First-principles data

| compound | space group | system | functional | remark | result | experimental value |
|---|---|---|---|---|---|---|
| monoclinic GeNa2O4Zn | C2/m, no. 12 | copper-on-zinc substitution (Cu_Zn), substitution level 1/4 | GGA-PBE | - | a-axis length 10.85 Å; b 2.998 Å; lattice parameter c 5.387 Å; mean dopant-site bond length (CN = 6) 2.144 Å; volume change per atom -0.184 % | - |
| trigonal GeSi2Sn | P31m, no. 157 | - | GGA-PBEsol | - | Hill-averaged shear modulus GH 45.13 GPa; VRH-averaged elastic modulus E 111.6 GPa; C11 139.2 GPa; C12 41.22 GPa; C13 28.98 GPa; C33 158.7 GPa | - |
| orthorhombic Ge2Si2TiV | F222, no. 22 | neutral germanium antisite on the titanium site (Ge_Ti), 36-atom host supercell, chemical potentials taken from the elemental phases | PET-OMat-S (machine-learned potential) | - | defect formation energy 4.63 eV | - |
| trigonal Cd2MgO3(11-20) surface | P3m1, no. 156 | 5.1-Å-thick slab | RPBE | - | EA 4.08 eV | - |
| C40 tungsten disilicide(0001) surface | - | 6.6-Å-thick slab | DFT-LDA | - | workfunction 4.47 eV | WSi2 (I4/mmm): work function = 4.62 eV |
| InGaAl2Sb2As2 | Pm | - | DFT-LDA | doubtful: the gap is so narrow that the bands may be inverted | electron band mass 0.04 m₀ | - |
| monoclinic Ga3STe2 | C2/m, no. 12 | - | PET-MAD-S 1.6+D3(BJ) (machine-learned potential) | - | volume 28.3 Å^3/atom | - |
| triclinic B4LiNa3O8 | P1, no. 1 | - | HSE | - | theoretical bandgap 6.14 eV | - |